Simulation summary

When Ac4PdO7 in C2/m is calculated with r2SCAN shifted to the HSE06 gap, the RI at 589 nm (63° from the c axis) is 2.06, the b-axis refractive index at 589 nm is 2.25 and the 589 nm refractive index along an indicatrix axis inclined at 21° to a is 2.33.